DFT results

zinc blende GeSi, Sc_Ge defect
functional: r2SCAN
no. of unpaired electrons for defect charge 0: 1
no. of unpaired electrons for defect charge -1: 0.0
local magnetic moment on the Sc atom in charge state 0, within its PAW sphere: 0.18 μB

ferroelectric orthorhombic HfO2, La_Hf defect
functional: r2SCAN
no. of unpaired electrons for defect charge +1: 0.0
no. of unpaired electrons for defect charge 0: 1
no. of unpaired electrons for defect charge -1: 0.0

ZnTe (space group F-43m), Sn on Zn's site
functional: r2SCAN+rVV10
no. of unpaired electrons for defect charge +2: 0.0
no. of unpaired electrons for defect charge +1: 1
no. of unpaired electrons for defect charge 0: 0.0
no. of unpaired electrons for defect charge -2: 0.0
local magnetic moment on the Sn atom in charge state +1, within its PAW sphere: 0.15 μB

baddeleyite (ZrO2), Ru_Zr defect
functional: r2SCAN
remark: the spin is unsure
no. of unpaired electrons for defect charge +4: 0.0
no. of unpaired electrons for defect charge +3: 1
no. of unpaired electrons for defect charge +2: 2
no. of unpaired electrons for defect charge +1: 3
no. of unpaired electrons for defect charge 0: 2
no. of unpaired electrons for defect charge -1: 1

LiNbO3-type LiTaO3, Al_i defect
functional: r2SCAN
remark: a lower state may be missing
no. of unpaired electrons for defect charge +2: 1

Si2ON2 (space group Cmc21), La on Si's site
functional: r2SCAN
remark: the spin is unsure
no. of unpaired electrons for defect charge 0: 1
no. of unpaired electrons for defect charge -1: 0.0
no. of unpaired electrons for defect charge -2: 1
no. of unpaired electrons for defect charge -3: 0.0
local magnetic moment on the La atom in charge state 0, within its PAW sphere: 0.00 μB
local magnetic moment on the La atom in charge state -2, within its PAW sphere: 0.17 μB

bixbyite In2O3 (space group Ia-3), Be_In defect, substitutional on Wyckoff letter d (multiplicity 24), surrounded by 6 oxygen atoms averaging 2.19 Å away
functional: r2SCAN
no. of unpaired electrons for defect charge +3: 0.0
no. of unpaired electrons for defect charge +2: 1
no. of unpaired electrons for defect charge +1: 0.0
no. of unpaired electrons for defect charge -1: 0.0
local magnetic moment on the Be atom in charge state +2, within its PAW sphere: -0.01 μB

4H-SiC, Bi_C defect, lattice site of multiplicity 2 and Wyckoff letter b, bonded to 4 Si, bond lengths averaging 1.88 Å
functional: r2SCAN
no. of unpaired electrons for defect charge +2: 1
no. of unpaired electrons for defect charge +1: 0.0
no. of unpaired electrons for defect charge 0: 1
local magnetic moment on the Bi atom in charge state +2, within its PAW sphere: 0.28 μB
local magnetic moment on the Bi atom in charge state 0, within its PAW sphere: 0.01 μB

tetragonal GeO2, P_O defect
functional: r2SCAN
no. of unpaired electrons for defect charge +5: 0.0
no. of unpaired electrons for defect charge +3: 0.0
no. of unpaired electrons for defect charge 0: 1
no. of unpaired electrons for defect charge -1: 0.0
local magnetic moment on the P atom in charge state 0, within its PAW sphere: 0.42 μB

cubic Y2O3, N_i defect
functional: r2SCAN
remark: the spin is unsure; a lower state may be missing
no. of unpaired electrons for defect charge +3: 0.0
no. of unpaired electrons for defect charge +2: 1
no. of unpaired electrons for defect charge 0: 1
no. of unpaired electrons for defect charge -1: 0.0
local magnetic moment on the N atom in charge state +2, within its PAW sphere: 0.46 μB
local magnetic moment on the N atom in charge state 0, within its PAW sphere: 0.41 μB

zinc blende InP, Re_In defect
functional: r2SCAN+rVV10
remark: the spin is unsure
no. of unpaired electrons for defect charge +2: 2
no. of unpaired electrons for defect charge +1: 1
no. of unpaired electrons for defect charge 0: 0.0
local magnetic moment on the Re atom in charge state +2, within its PAW sphere: 1.21 μB
local magnetic moment on the Re atom in charge state +1, within its PAW sphere: 0.63 μB

zinc blende InSb (space group F-43m), As_In defect
functional: r2SCAN+rVV10
remark: a lower state may be missing
no. of unpaired electrons for defect charge +2: 0.0
no. of unpaired electrons for defect charge +1: 1
local magnetic moment on the As atom in charge state +1, within its PAW sphere: 0.06 μB

wurtzite AlN, B_N defect
functional: r2SCAN
remark: the spin is unsure
no. of unpaired electrons for defect charge -2: 0.0

fluorite CeO2, Ti_Ce defect
functional: r2SCAN
no. of unpaired electrons for defect charge +4: 0.0
no. of unpaired electrons for defect charge +3: 1
no. of unpaired electrons for defect charge +2: 0.0
no. of unpaired electrons for defect charge 0: 0.0
local magnetic moment on the Ti atom in charge state +3, within its PAW sphere: -0.02 μB

cassiterite (SnO2), Ru_Sn defect
functional: r2SCAN
remark: the spin is unsure
no. of unpaired electrons for defect charge +1: 3
no. of unpaired electrons for defect charge 0: 2
local magnetic moment on the Ru atom in charge state +1, within its PAW sphere: 2.13 μB
local magnetic moment on the Ru atom in charge state 0, within its PAW sphere: 1.55 μB

2H-WS2 (space group P63/mmc), C on S's site
functional: r2SCAN+rVV10
no. of unpaired electrons for defect charge 0: 0.0
no. of unpaired electrons for defect charge -1: 1
local magnetic moment on the C atom in charge state -1, within its PAW sphere: 0.29 μB